Simulation summary

Q: What does DFT (LDA) give for AuLiS (Fddd) (+3% biaxial (100) strain at constant perpendicular cell length)?
A: The theoretical E_gap is 1.29 eV.

Q: What does HSEsol give for a sheet of HfSnSe2Te2 (on the lattice of HfTiSe2Te2)?
A: The theoretical E_gap is 0.00 eV.

Task: estimate the PBE0@PBE result for Ga4TeSe2S (P3m1) (P3m1 order with 12% unlike pairs).
Answer: theoretical E_gap 1.68 eV

Q: What does DFT-PBE give for AgCu2Pt (R3m) (at the lattice parameters of NiAgCu2)?
A: The theoretical E_gap is 0.00 eV.